Computed values

1. amorphous SiBCN (hydrogen content 8 at.%, cell composition Si₂₈B₂₄N₅₄C₈H₁₀), reaction B-N + CH3OH → B-OCH3 + H-N of one molecule with one B-N bond, at one 1.47 Å bond picked for a low product, with the attacked B bonded to 3 N, and the leaving N to 3 B at angles of 96° and 118° to the bond, before the molecule comes: r²SCAN+rVV10 (remark: the glass is a bond-switching model) q_Bader(attacked B) 2.28 e, Bader charge on the leaving N atom -2.25 e
2. Co(0001) (clean), band of the Co-Mo stretch of Mo bonded to two Cl, four Co and O (mixed with the motion of the slab's own bonds; symmetric Co-O stretch of O bonded to two Co and Mo; one mode per cell) at the reacting site after the step MoO2Cl2 → MoOCl2* + O*, A_cell = 0.8 nm²: r²SCAN+rVV10 (remark: not checked against measurements; the product may have lower forms; less sure, as it couples to atoms that were held) I_IR per cell (E ⊥ surface) 0.0 km/mol